[optB88-vdW//rev-vdW-DF2] H adatom overlayer on Al-terminated CuAl2(001) (θ phase), lateral cell area: 1.46 nm² (remark: not checked against measurements; the surface itself rearranges): mean formation energy per adsorbate at 13.7 per nm², against H2(g) = -0.12 eV, mean formation energy per adsorbate at 16.4 per nm², against H2(g) = -0.12 eV, mean formation energy per adsorbate at 24.0 per nm², against H2(g) = -0.07 eV